formula & space group & theory & remark & theoretical VBM–CBM gap [eV] & lab value \\
\hline
MgAl2Ti3O10 (magnesium aluminum titanium oxide) & Amm2, no. 38 & HSE06 & - & 4.56 & - \\
Ga2S (gallium sulfide) & P6_3/mmc, no. 194 & r2SCAN+rVV10 & - & 0.00 & - \\
Ag2ScIrO4 (silver scandium iridium oxide) & P-31m, no. 162 & HSE06 & - & 2.03 & - \\
CuHgZnAlTe4 & I-4, no. 82 & HSE06 & - & 1.52 & - \\
HgGa2S2 (mercury gallium sulfide) & P-6m2, no. 187 & HSE06 & - & 1.44 & - \\
SrMgO2 (strontium magnesium oxide) & Pnma, no. 62 & DD-RSH-CAM with spin-orbit coupling & - & 6.94 & - \\
InGa12AlN14 (indium gallium aluminum nitride) & Pmm2, no. 25 & r²SCAN & - & 1.73 & - \\
ordered Hf0.5Ti0.5O2 & P2_12_12, no. 18 & HSE06 & - & 4.37 & Hf0.5Ti0.5O2 (orthorhombic, Pbcn): optical gap 3.42 eV (film, annealed, indirect allowed transition, XPS Hf:Ti 0.38:0.62, optical absorption) \\
K4Pr2Se3S4 & P2, no. 3 & r2SCAN+rVV10 & 4f levels left out & 1.00 & - \\
BaLa4Si3O13 & P21/m & DD-r2SCANH with spin-orbit coupling & - & 7.54 & - \\
intermetallic ZrTl3 & I4/mmm, no. 139 & r2SCAN+rVV10 & - & 0.00 & - \\
Ca5Si2N6 & C2/m, no. 12 & r²SCAN & - & 2.90 & - \\
Ir3In3Ge4 (iridium indium germanide) & Im-3m, no. 229 & r²SCAN & - & 0.00 & - \\
CsRu(CN)3 & I-43m, no. 217 & DD-r2SCANH with spin-orbit coupling & - & 4.98 & - \\
Al4Si3O12 & I-43d, no. 220 & HSE06 & - & 5.74 & - \\
TlAlTe2 & I-42d & HSE06+D3 & - & 2.10 & - \\
SnAs2 (tin arsenide) & Pbam, no. 55 & HSE06 & - & 0.78 & - \\
ordered Ga0.5Al0.5F3 & P312, no. 149 & PBE0 & - & 9.32 & - \\
SrHgTi2O6 & P42mc & r2SCANh & - & 3.36 & - \\
ordered Cd0.4Zn0.6In0.4Ga0.6AsS & Pmm2, no. 25 & r²SCAN & - & 0.51 & - \\
Sc6Si10O29 & P-1, no. 2 & r²SCAN & - & 5.03 & - \\
LiGeNbO5 & P2_1/c, no. 14 & HSE06 & - & 5.04 & - \\
DyFeSi3 (dysprosium iron silicide) & I4mm, no. 107 & r²SCAN & 4f levels left out & 0.00 & - \\
KNaCaSiS4 & P21212 & HSE06 & - & 4.46 & - \\